First-principles data

r2SCAN run on NaZn2GaSe4 (space group I-42m, tetragonal) finished: density = 4.54 g/cm^3, ΔE vs. competing phases = 48 meV per atom, cohesive energy E_c = 3.01 eV per atom
Boltzmann equation in r2SCAN+rVV10 run on caesium auride oxide (space group P6_3/mmc, hexagonal) finished: average frequency-normalised phonon linewidth at 300 K (Boltzmann transport, r2SCAN) = 11.32 %
r2SCAN+rVV10 run on CdInSbTe (space group Pca21) finished: total magnetic moment per atom = 0.0 μB per atom
the Boltzmann equation for a metal (r2SCAN, scaled by Ziman's formula, with PBEsol's spin-orbit correction) run on LaPt2B2C (space group I4/mmm) finished: r2SCAN Ziman electron-phonon resistivity at 77 K, SOC-corrected where applicable = 4.70 uOhm cm
r2SCAN+U run on ZnMnTi2O6 (space group R3, rhombohedral), (10-17) surface plane finished: surface formation energy = 0.9 J m-2
r2SCAN run on Sc2Al (space group P63/mmc), (10-13) surface finished: surface formation energy = 1.5 J m-2
HSE06 run on Sr2LaNbO6 (space group P2_1/c, monoclinic) finished: calculated electronic band gap = 4.7 eV
the filling of voids (a learned potential's choice of filling) run on Hf4C3 (space group C2/m, monoclinic), element: O finished: oxygen atoms accommodated per host formula unit = 1
PBEsol run on ScTi3N4 (space group R-3m, rhombohedral) finished: volume per atom = 10 Å^3/atom
r2SCAN run on Sc2SiSe (space group Cmcm) finished: shear modulus μ = 63 GPa, Young's modulus (Y) = 153 GPa
r2SCAN run on YRhGa3Ge (space group I4/mmm), (107) surface (remark: perhaps lowered by a distortion) finished: surface formation energy = 0.8 J m-2
r2SCAN run on Sc2MgGe2 (space group P4/mbm) finished: total magnetic moment per atom = 0.0 μB per atom